First-principles data

According to DFT-r2SCAN, CrSnSeF2 (space group #123) has a computed band gap of 0.00 eV.
At the DFT-HSE06 level, Tl2V8O21 (space group #12) shows a computed band gap of 2.20 eV.
At the r2SCAN+rVV10 level, Na3Cr2ZrTe6 (space group C2/m) shows a computed band gap of 0.00 eV.
According to DFT-HSE06, C8H8CuN14O4 (space group #14) has a computed band gap of 4.40 eV.
According to DFT-HSE06, LaPu2O6 (space group #71) has a computed band gap of 0.14 eV.
According to DFT-HSE06, Cd3(SeO3)2Cl2 (space group #12) has a computed band gap of 4.42 eV.
According to DFT-HSE06, Mg2NiRuGe2 (space group #72) has a computed band gap of 0.00 eV.
According to DFT-HSE06, KNaSiF6 (space group #62) has a computed band gap of 9.63 eV.
According to DFT-HSE06, Fr2KGdBr6 (space group Fm-3m) has a computed band gap of 5.37 eV.
At the DFT-HSE06 level, CeTa4O12 (space group #139) shows a computed band gap of 2.65 eV.
According to r2SCAN+U, Pu2I5 (space group #15) has a computed band gap of 0.00 eV.
According to r2SCAN+U, RaMn2O4 (space group #11) has a computed band gap of 1.79 eV.
According to DFT-HSE06, K2PdVS4 (space group #70) has a computed band gap of 0.66 eV.
At the DFT-HSE06 level, Cu4Si (space group #87) shows a computed band gap of 0.00 eV.
According to r2SCAN+rVV10, K2SBr2Cl4 (space group #87) has a computed band gap of 1.81 eV.
According to DFT-HSE06, LiAcZr2N4 (space group #63) has a computed band gap of 0.88 eV.
According to GW (G0W0 from r2SCAN), Nb2Se9 (space group #2) has a computed band gap of 1.48 eV.
According to DFT-r2SCAN, Sr2NiCu3Sn4 (space group P-4m2) has a computed band gap of 0.00 eV.
At the GW (G0W0 from HSE06) level, rocksalt CrN (space group #225) shows a computed band gap of 1.51 eV.
At the DFT-HSE06 level, KLiBeH4 (space group P21/m) shows a computed band gap of 6.19 eV.
According to DFT-HSE06, Co2RhIrSe8 (space group #10) has a computed band gap of 0.00 eV.
At the DFT-HSE06 level, Sn3P2Se6 (space group #147) shows a computed band gap of 0.28 eV.
At the DFT-HSE06 level, YScO2 (space group R-3m) shows a computed band gap of 0.00 eV.
At the DFT-r2SCAN level, Ca6Pd5 (space group Immm) shows a computed band gap of 0.00 eV.